{"compound": "α-cristobalite SiO₂(101) slab bearing 4.9 single silanols (≡Si-OH) per square nanometer of surface", "system": "band of the symmetric Si-N stretch of N bonded to two C and Si (one mode per cell) at the reacting site after the step O-H* + SiMe2(NMe2)2 → O-SiMe(NMe2)2* + CH4, 1.6 nm² cell", "method": "DFT-PBEsol", "remark": "not checked against measurements; the product may have lower forms; less sure, as it couples to atoms that were held", "out-of-plane IR intensity per cell [km/mol]": 0.3}
{"compound": "Si(100)-(2×1) with 0.5 ML NH₂ and 0.5 ML H (one of each on every dimer, NH₂ all on one side of the row)", "system": "band of the antisymmetric N-H stretch of NH2 bonded to Si (the higher in wavenumber of 2 such; one mode per cell) at the reacting site after the step N-H* + MoO2Cl2 → N-MoO2Cl* + HCl, 1.2 nm² cell", "method": "rev-vdW-DF2", "remark": "not checked against measurements; the product may have lower forms", "out-of-plane IR intensity per cell [km/mol]": 0.8}